Calculated properties

| Compound | Case | Functional | Remark | Smallest-magnitude eigenvalue of the ¹⁰³Rh hyperfine tensor A [MHz] | ¹⁰³Rh principal hyperfine coupling of intermediate magnitude [MHz] | Largest-magnitude principal value of the ¹⁰³Rh hyperfine tensor [MHz] | A_iso,cp(¹⁰³Rh) [MHz] |
|---|---|---|---|---|---|---|---|
| GaN | rhodium dopant on a gallium site (Rh_Ga), charge 0, spin 1, about C3v symmetry, nucleus: Rh with 4 N at 1.99 to 2.07 Å, part of the defect and with the most spin | HSE06 hybrid DFT | transition-metal guests' couplings missed their lab check; the orbital term is left out, and may be large | 26.1 | 26.1 | 75.8 | 12.1 |
| 4H-SiC | rhodium dopant on a silicon site (Rh_Si), 4H polytype, charge 0, spin 1/2, on the hexagonal site of Si, about Cs symmetry, nucleus: Rh with 4 C at 1.98 to 2.06 Å, part of the defect and with the most spin | HSE06 hybrid DFT | transition-metal guests' couplings missed their lab check; the orbital term is left out, and may be large | -25.1 | 40.8 | 49.2 | 7.43 |